First-principles data

Y0.5Bi0.5Al0.25In0.75O3/Ba0.5Sr0.5TiO3 on Ba0.5Sr0.5TiO3(001) by a dielectric-dependent hybrid+SOC -> Ev(Y0.5Bi0.5Al0.25In0.75O3) - Ev(Ba0.5Sr0.5TiO3) 0.609 eV, calculated bandgap of Y0.5Bi0.5Al0.25In0.75O3 4.095 eV, calculated bandgap of Ba0.5Sr0.5TiO3 3.286 eV
Rh(111) on Hf-ended SrHfO3(101) (orthorhombic perovskite structure) by r²SCAN+rVV10 -> interfacial distance 2.15 angstrom
CaSn3/InP(001) contact by r²SCAN with HSE06 band edges (remark: this method failed its lab check) -> ΦBn 0.15 eV, ΦBp 1.19 eV
Er3Si5 on N-terminated diamond(110) by r²SCAN with HSE06 band edges (remark: this method failed its lab check; 4f levels left out) -> ΦBn 2.40 eV, ΦBp 2.89 eV
Rh/InP(001) contact by r²SCAN with HSE06 band edges (remark: this method failed a lab check: a barrier's change between two contacts on one III–V crystal; this method failed a lab check: a barrier's change between two nitrides or other such compounds on Si or Ge) -> ΦBn 0.49 eV, ΦBp 0.84 eV [lab value: Rh on InP: Schottky barrier for holes = 0.81 eV (in hydrogen)]
monolayer MoTe2 in contact with TaN(110) by r²SCAN+rVV10 -> unrelaxed separation energy per unit area 1.446 J m⁻², interlayer distance 2.79 angstrom, WF of the contact 4.404 eV, VL shift on addition of the two-dimensional layer -0.316 eV
Ra(110)/NiSi2(110) interface by r²SCAN+rVV10 -> separation work 1.73 J m⁻², shortest nearest-neighbor distance across the interface 2.98 angstrom, work function difference (Ra minus NiSi2) -2.36 eV
Cmce P(010) on Pm-3m Na3OCl(100) by r²SCAN+rVV10 with HSE06 band edges -> Ev(P) - Ev(Na3OCl) 1.72 eV, Ec(P) - Ec(Na3OCl) -1.55 eV
NdGa2(0001)/GaP(110) interface by r²SCAN+rVV10 -> shortest nearest-neighbor distance across the interface 2.67 angstrom, interface dipole barrier -2.02 eV
tetragonal GeO2(100)/orthorhombic BaTiO3(100) interface by r²SCAN+rVV10 -> separation work 1.08 J m⁻², shortest nearest-neighbor distance across the interface 1.81 angstrom, interface dipole barrier 1.21 eV
Mg substituting for Al or In at the In0.5Al0.5As/InP(001) interface, at a coverage of 1.43 × 10¹⁴ atoms cm⁻² by HSE06 hybrid DFT -> energy to transfer the dopant from the InP interior to the interface -0.07 eV, energy to transfer the dopant from the In0.5Al0.5As interior to the interface 0.02 eV, energy of partitioning from InP into In0.5Al0.5As -0.09 eV
Tm on BeTe(001) by r²SCAN with HSE06 band edges (remark: this method failed a lab check: a barrier's change between two contacts on one III–V crystal; this method failed a lab check: a barrier's change between two nitrides or other such compounds on Si or Ge; 4f levels left out) -> ΦBn 0.86 eV, ΦBp 1.55 eV
Fm-3m LuS(100) on F-43m SiC(100) by r²SCAN+rVV10 with HSE06 band edges (remark: this method failed a lab check: a barrier's change between two metals on one substrate) -> ΦBn 0.77 eV, ΦBp 1.46 eV
CuInS2(110) deposited on BeTe(110) by HSE06 hybrid DFT (remark: this method missed its lab check) -> Ec(CuInS2) - Ec(BeTe) -1.71 eV
Cu2WS4(001) deposited on Cu2ZnGeS4(001) by r²SCAN+rVV10 with HSE06 band edges -> Ev(Cu2WS4) - Ev(Cu2ZnGeS4) -1.59 eV, Ec(Cu2WS4) - Ec(Cu2ZnGeS4) -0.95 eV
MgGeAs2(001) deposited on Ba2In2O5(100) by r²SCAN+rVV10 with HSE06 band edges -> Ev(MgGeAs2) - Ev(Ba2In2O5) 1.43 eV, Ec(MgGeAs2) - Ec(Ba2In2O5) 0.76 eV